Crystal  Symmetry  System  Theory  Remark  Result
Zr3NbO8  P4/mmm, #123  at 4.5 gigapascals  r2SCAN meta-GGA  doubtful  electronic DOS in a window of about ±0.4 eV centered on the Fermi energy 0.271 states/eV per atom
Pb3HfNb2O9  Cmmm, #65  -2.4% isotropic strain within the (001) plane  r2SCAN meta-GGA  -  electronic DOS in a window of about ±0.4 eV centered on the Fermi energy 0.296 states/eV per atom; average in-plane stress (σxx + σyy)/2 (tensile > 0) -10.64 GPa
SnGe3HfSiAs8  Pm, #6  -  DFT (PBE)  -  electronic DOS in a window of about ±0.4 eV centered on the Fermi energy 0.334 states/eV per atom
Si2SbAsTe5  P3m1  P3m1 order with 10% unlike pairs  rev-vdW-DF2  -  electronic DOS in a window of about ±0.4 eV centered on the Fermi energy 0.346 states/eV per atom; energy difference ΔE with respect to the P3m1 arrangement having 20% dissimilar-atom pairs 8.653 meV atom⁻¹
VNbO4  Pmma, #51  ε_[010] = +3%, uniaxial  r²SCAN+D3(BJ)-ATM  -  electronic DOS in a window of about ±0.4 eV centered on the Fermi energy 0.338 states/eV per atom; electron spin polarization in an energy window around EF 60.60 %; maximum site-projected spin moment 1.144 Bohr magnetons
AuIn  P3m1, #156  -  DFT (PBE)  -  electronic DOS in a window of about ±0.4 eV centered on the Fermi energy 0.343 states/eV per atom
RuCoIr2Si8  P2/m, #10  ε_[010] = +3%, uniaxial  r2SCAN meta-GGA  -  electronic DOS in a window of about ±0.4 eV centered on the Fermi energy 0.393 states/eV per atom; total energy per atom referenced to zero strain 2.515 meV atom⁻¹; applied uniaxial stress (σ > 0 for tension) 1.743 GPa
Ge5S4Se6  P-3m1, #164  +1.2% isotropic strain within the (0001) plane  rev-vdW-DF2  -  electronic DOS in a window of about ±0.4 eV centered on the Fermi energy 0.263 states/eV per atom; total energy per atom referenced to zero strain 2.670 meV atom⁻¹; average in-plane stress (σxx + σyy)/2 (tensile > 0) 1.677 GPa